DFT results

formula & symmetry & system & method & remark & result \\
\hline
monoclinic hafnium oxide & #14 & vacancy–Al complex (VO–AlHf), 4-fold Hf-coordinated O site, mean distance 2.20 Å, total magnetic moment 1 μB for q = 0 and 0 μB for q = -1, metastable configuration for q = 0 & HISS & such values missed their lab check & E_em for electron capture at q = 0 (vertical, if radiative) 0.71 eV; vertical defect-to-conduction-band transition energy, initial charge -1 2.83 eV \\
wurtzite GaN & P63mc & interstitial Rh, charge 0, spin 1/2, about C1 symmetry & PBEsol on HSE06 geometries & - & integrated spin density summed over all Ga sites 0.06 electrons; integrated spin density summed over all N sites 0.44 electrons; integrated spin density summed over all Rh sites 0.51 electrons \\